* Ba2Au6Si3 [P-62m]: r2SCAN bare conduction-electron plasma energy Ep 3.82 eV, smallest principal Drude plasma energy ħω_p 3.55 eV, ħω of the lowest plasmon 11.66 eV, plasmonic FOM (−Re ε/Im ε) at 633 nm 0.19, solar absorptance of an opaque sample 44 %, visible transmittance T_vis at a film thickness of 10 nm 37 %
* KFeCrF6 [C2/c]: r²SCAN+U shortest Cr–F bond length 1.91 angstrom, shortest Fe–F bond length 2.07 angstrom, shortest K–F bond length 2.65 angstrom
* MnFeSi [P3m1]: r2SCAN mean Bader effective charge QB of Mn 0.24 e, mean Bader effective charge QB of Fe -0.36 e, mean Bader effective charge QB of Si 0.13 e
* Ba2PmAg5S6 [C2/m]: r²SCAN shifted to the HSE06 gap refractive index along the b axis at 589 nm 2.65, refractive index at 589 nm for light polarized at 29° to a 2.70, RI at 589 nm (34° from the c axis) 2.75
* CaRhRuO6 [P-31c]: r²SCAN shifted to the HSE06 gap RI (long-wavelength limit) 3.31, high-frequency relative permittivity 10.9, real part of the complex refractive index at 589 nm 2.36, Δn(λ → ∞) 1.046, birefringence Δn at 589 nm 1.902, direct-transition absorption onset at α = 1 × 10⁴ cm⁻¹ 1.28 eV
* La2GaSi [P2_1/m]: r2SCAN elastic stiffness C46 8.7 GPa
* RbFe2S3 [Cmcm]: r²SCAN + spin-orbit coupling magnetocrystalline anisotropy constant 0.098 MJ/m³, E_MAE 0.044 meV per magnetic atom
* TaCoRhCu [Pmmm]: r2SCAN interband imaginary permittivity ε″ at 0.5 eV 16, interband imaginary permittivity ε″ at 0.75 eV 21, interband imaginary permittivity ε″ at 1 eV 27, interband imaginary permittivity ε″ at 1.25 eV 37, interband imaginary permittivity ε″ at 1.5 eV 42, interband imaginary permittivity ε″ at 2 eV 41
* CuAu6Al3 [P2_1/m]: r2SCAN electric field gradient Vzz at Cu 2.75 ×10²¹ V/m², EFG asymmetry (Cu) 0.64, size of the Cu NMR quadrupolar coupling CQ 14.6 MHz, highest pure quadrupole resonance frequency of copper 7.79 MHz
* BaCo2Sn4O11 [C2/c]: r²SCAN+U effective electron mass at 20° to the a direction 0.29 m_0, effective electron mass in the b direction 0.30 m_0, effective mass mn* for electrons 3° away from [10−1] 0.31 m_0
* Ba6Pd2PtAu [R3]: r2SCAN plasma frequency 2.05 eV, vF,rms 3.10 ×10⁵ m/s, electrical resistivity times electron MFP 41.1 ×10⁻¹⁶ Ω m², minimum plasma frequency 1.92 eV, highest plasma frequency ωp in any direction 2.27 eV, product of bulk resistivity and mean free path (ρ0λ) along the optimal axis 36.0 ×10⁻¹⁶ Ω m²
* AgCr2O6 [P-1]: r²SCAN+U elastic shear modulus 11.7 GPa, E 30.2 GPa, Poisson ratio (ν) 0.29, density 3.80 g/cm^3, inverse volume compressibility 22.3 GPa, universal anisotropy index (5G_V/GR + KV/KR − 6) 1.3
* LaRhBi [P-62m]: r2SCAN bare conduction-electron plasma energy Ep 1.67 eV, smallest principal Drude plasma energy ħω_p 1.44 eV, ħω of the lowest plasmon 11.27 eV, solar absorptance of an opaque sample 51 %, visible transmittance T_vis at a film thickness of 10 nm 22 %, width of the hyperbolic region 0.00 eV
* C14H32Br6P2Se [P-1]: r²SCAN+rVV10 effective mass of holes at 6° to the b-axis 17 m_0, hole effective mass at 10 degrees from the crystallographic a direction 26 m_0
* Mo2Pd3Pt [Pmm2]: r2SCAN elastic stiffness C11 426 GPa, elastic stiffness C12 213 GPa, elastic stiffness C13 118 GPa, elastic stiffness C22 361 GPa, elastic stiffness C23 198 GPa, elastic stiffness C33 443 GPa
* Al2TeO6 [P321]: r2SCAN bulk modulus 212 GPa
* KIF4 [I4/mcm]: r2SCAN electron effective mass m* 1.10 m_0
* CaGeSeO6 [P312]: r²SCAN + spin-orbit coupling r2SCAN+SOC band gap 3.59 eV
* Cs4AgIBr2 [P2/m]: HSE06 calculated minimum direct energy gap 2.66 eV, calculated band gap with SOC 2.54 eV, calculated lowest direct bandgap including spin-orbit interaction 2.65 eV
* HfZr2Se6 [P-31m]: r²SCAN+rVV10 shifted to the HSE06 gap calculated energy difference ΔE (absorption onset minus band gap) 0.90 eV, direct-transition absorption onset at α = 10 × 10⁴ cm⁻¹ 2.03 eV, α_direct at λ = 589 nm 17 per μm, photovoltaic efficiency limit of a 0.5 μm film from direct optical transitions 10.8 %
* Sr2RhTiO6 [C2/m]: r2SCAN shortest Ti–O bond length 1.94 angstrom, shortest Rh–O bond length 1.98 angstrom, shortest Sr–O bond length 2.61 angstrom
* K2CeInBr8 [P2/m]: r²SCAN+U me* (DOS) 1.3 m_0, conduction band effective density of states Nc at 300 K 3.9e+19 cm⁻³, ΔE to next CB (same spin) 0.20 eV, energy distance to the bottom of the conduction band of opposite spin 0.04 eV, valence-band density-of-states effective mass 19 m_0, effective DOS Nv (T = 300 K) 2.1e+21 cm⁻³
* Y6SbS4 [Cmcm]: r2SCAN electron count per formula unit in the interstitial region 0.17
* Ag3Co(CN)6 [P-31m]: r²SCAN shifted to the HSE06 gap direct-transition absorption onset at α = 1 × 10⁴ cm⁻¹ 5.01 eV, calculated energy difference ΔE (absorption onset minus band gap) 0.15 eV, direct-transition absorption onset at α = 10 × 10⁴ cm⁻¹ 5.10 eV, α_direct at λ = 589 nm 0.00 per μm, photovoltaic efficiency limit of a 0.5 μm film from direct optical transitions 0.0 %
* Hf2Ni3Zn [P4mm]: r2SCAN interband imaginary permittivity ε″ at 0.5 eV 32, interband imaginary permittivity ε″ at 0.75 eV 19, interband imaginary permittivity ε″ at 1 eV 11, interband imaginary permittivity ε″ at 1.25 eV 16, interband imaginary permittivity ε″ at 1.5 eV 16, interband imaginary permittivity ε″ at 2 eV 17
* ordered Sr1.5Ca1.5Pd2 [Amm2]: r2SCAN width of the hyperbolic region 0.00 eV, average interband ε₂ between 800 and 2500 nm 35
* NaPt2Se3 [P6_3mc]: r2SCAN mean Bader effective charge QB of Na 0.86 e, mean Bader effective charge QB of Pt -0.05 e, mean Bader effective charge QB of Se -0.26 e
* ZrNb3Zn8 [P3m1]: r2SCAN electric field gradient Vzz at Zr -1.63 ×10²¹ V/m², EFG asymmetry (Zr) 0.00, size of the Zr NMR quadrupolar coupling CQ 6.93 MHz, highest pure quadrupole resonance frequency of zirconium 2.08 MHz
* KZnInCl4 [P2_1/m]: HSE06 calculated band gap 4.42 eV
* Ni2FeTaO6 [R3]: r²SCAN+U bulk modulus 199 GPa
* CsAcMnTe3 [P21/m]: r²SCAN+rVV10 calculated minimum direct energy gap 2.10 eV, calculated band gap with SOC 1.64 eV
* AgInHfTe3 [Cmcm]: r²SCAN+rVV10 electron effective mass me* along the c direction 0.28 m_0, electron effective mass me* along the a direction 0.31 m_0, effective electron mass in the b direction 0.71 m_0